| Compound | Space group | Method | Magnetic moment per atom [Bohr magnetons per atom] |
|---|---|---|---|
| cubic AuGaK | P2₁3, cubic | r²SCAN | 0.00 |